Q: What does HSE06 give for Rh_i in beta-Si3N4 (charge 0, spin 1/2, about C1 symmetry, nucleus: Rh with 4 N at 2.38 to 2.58 Å and 2 Si at 2.52 to 2.72 Å, part of the defect and with the most spin) (remark: transition-metal guests' couplings missed their lab check; the orbital term is left out, and may be large)?
A: The smallest-magnitude eigenvalue of the ¹⁰³Rh hyperfine tensor A is 42.3 MHz, the rhodium-103 principal hyperfine constant of middle magnitude is 85.3 MHz, the largest-magnitude eigenvalue of the ¹⁰³Rh hyperfine tensor A is 128 MHz and the core-polarization part of the isotropic ¹⁰³Rh hyperfine coupling is 16.0 MHz.